Simulation summary

crystal & system & theory & remark & A(¹²¹Sb) principal value (smallest in magnitude) [MHz] & antimony-121 hyperfine interaction tensor eigenvalue of second-largest magnitude [MHz] & ¹²¹Sb HFC tensor principal component (largest in magnitude) [MHz] \\
\hline
aluminium nitride & Sb$_{N}$ defect, charge +1, spin 1/2, about C3v symmetry, nucleus: Sb with 4 Al at 2.39 to 2.55 Å, part of the defect and with the most spin & HSE06 hybrid DFT & the isotropic part lacks core polarization & -307 & -307 & 1034 \\